crystal & symmetry & theory & result \\
\hline
cesium sodium molybdenum oxide CsNaMoO4 & I-4 & r²SCAN & self-trapping energy of the electron polaron 0.97 eV; depth of the electron polaron state below the conduction band minimum 2.16 eV; Mo-centered electron polaron level depth 2.16 eV \\
RbNbB2O6 & P-1 & r²SCAN & self-trapping energy of the electron polaron 0.40 eV; depth of the electron polaron state below the conduction band minimum 1.08 eV; Nb-centered electron polaron level depth 1.08 eV \\